HfLi2Ag2Hg (Cm, #8); r2SCAN; mass density 9.347 g/cc; mean distance to the closest neighbouring atom 2.762 angstrom; length of lattice vector a 10.07 angstrom; cell parameter along the b axis 3.174 angstrom; c lattice constant 7.130 angstrom; angle between the a and c axes of the conventional cell 108.3 deg
Ti4MnCr (Cmme, #67), 2 + 2 superlattice; r2SCAN; mass density 5.455 g/cc; mean distance to the closest neighbouring atom 2.548 angstrom; length of lattice vector a 4.352 angstrom; cell parameter along the b axis 9.597 angstrom; c lattice constant 8.699 angstrom; mean interatomic distance between chromium and its 8 nearest neighbouring atoms 2.668 angstrom
chalcopyrite ZnSiAs2 (I-42d, #122); HSE06; mass density 4.679 g/cc; mean distance to the closest neighbouring atom 2.387 angstrom; length of lattice vector a 5.624 angstrom; c lattice constant 10.92 angstrom; mean interatomic distance between arsenic and its 4 nearest neighbouring atoms 2.413 angstrom [observed: density = 4.7 g/cm³ (chalcopyrite), a = 5.59 Å (chalcopyrite)]
ordered Sr0.5Ca0.5AgAs0.5P0.5 (P3m1, #156), 1 + 1 superlattice; r2SCAN; mass density 5.444 g/cc; mean distance to the closest neighbouring atom 2.781 angstrom; length of lattice vector a 4.434 angstrom; c lattice constant 8.049 angstrom; mean interatomic distance between arsenic and its 3 nearest neighbouring atoms 2.562 angstrom; mean interatomic distance between phosphorus and its 3 nearest neighbouring atoms 2.561 angstrom